DFT results

1. C7H3N2NaO6 (P3121): r2SCAN meta-GGA (remark: signs depend on the cell's orientation) NLO coefficient d11 2.12 pm/V
2. Mg2CdS3 (Fdd2): r2SCAN meta-GGA (remark: signs depend on the cell's orientation) NLO coefficient d32 -4.72 pm/V, NLO coefficient d31 4.67 pm/V, NLO coefficient d33 0.08 pm/V
3. SrLaPSe (R3m): r2SCAN meta-GGA (remark: signs depend on the cell's orientation) NLO coefficient d22 7.55 pm/V, NLO coefficient d31 -7.07 pm/V, NLO coefficient d33 -6.96 pm/V
4. AgScCr2O8 (I-4m2): r2SCAN meta-GGA (remark: signs depend on the cell's orientation) NLO coefficient d31 -66.1 pm/V